r²SCAN+rVV10 gives Sn(NMe2)4 adsorbed on GaN(0001), with NH2 on three in four of the top Ga atoms and NH3 on the rest (0.95 intact molecules per nm²) (remark: the slab has an unscreened polarization field) a shortest nonbonded H···H distance between adsorbate and surface of 2.26 Å, a largest change in Sn-N bond length on adsorption of 0.027 Å and a largest change in C-N bond length on adsorption of 0.011 Å.